r2SCAN+U run on Ca2AcUO6 (R3) finished: EFG tensor eigenvalue Vzz for Ac = 25.1 ×10²¹ V/m², asymmetry parameter η of the Ac EFG tensor = 0.00
r2SCAN meta-GGA run on Sc2Ag2In (P4/mbm) finished: EFG tensor eigenvalue Vzz for In = 9.84 ×10²¹ V/m², asymmetry parameter η of the In EFG tensor = 0.00, In quadrupolar coupling constant CQ (absolute value) = 184 MHz, highest nuclear quadrupole resonance frequency of indium = 30.6 MHz